Computed values

Pt diffusion along the Σ9 (221)[1-10] symmetric tilt grain boundary in fcc Cu
functional: RPBE
remark: the same calculation in r2SCAN missed its lab check
segregation energy from the Cu lattice interior, most stable bulk site as reference (negative = stable segregation): -0.06 eV